Computed values

- OH-terminated α-cristobalite SiO2(101) with 4.9 single Si-OH groups per nm², band of the O-H stretch of hydrogen-bonded OH bonded to Si (mixed with the O-H stretch of hydrogen-bonded OH bonded to Ge; the lower in wavenumber of 2 such; one mode per cell) at the reacting site before the step Ge-O-H* + HfCl4 → Ge-O-HfCl3* + HCl (earlier: GeCl4 binds at O-H and loses Cl as HCl, then H2O replaces the grafted group's Cl with OH, releasing HCl (three times)), cell area 1.6 nm²: rev-vdW-DF2 (remark: not checked against measurements) out-of-plane IR intensity per cell 93 km/mol